DFT results

## pristine rhodium (111) substrate, surface Rh atom (bonded to 9 Rh, and to Si of the adsorbate; 0.1 Å above the adsorbate-free surface's top heavy atom; one of 2 alike) beside intact adsorbed SiCl2, coverage = 1.01/nm2
r²SCAN+rVV10 results
remark: at best metastable, as a reacted form is lower
shortest bond length Rh-Rh: 2.62 Å
longest bond length Rh-Rh: 2.81 Å
bond length Rh-Si (to the adsorbate): 2.26 Å